Simulation summary

LAK on r2SCAN geometries gives an O atom (bonded to 2 Ga and 1 Zn; 2.97 Å from the defect) at interstitial H (charge -1; as a hydroxyl; nearest metals Ga at 2.4 Å, Zn at 2.6 Å, In at 2.6 Å, Ga at 3.0 Å and Ga at 3.1 Å) in amorphous InGaZnO4 of low density (4.75 g/cm³) (remark: such values missed their lab check; a learned potential made the glass; metals trap two of the electrons, and in HSE06 such forms are almost never as stable as charge +1; includes a lasting rearrangement of the glass) a NQCC C_Q for ¹⁷O of 4.40 MHz. rev-vdW-DF2 gives the reaction AlCl₂* + CuCl* → AlCl₃* + Cu* on the Al-terminated θ-CuAl₂(001) surface (remark: this method missed its lab check) a ΔE‡ from the separately adsorbed reactants of 0.37 eV.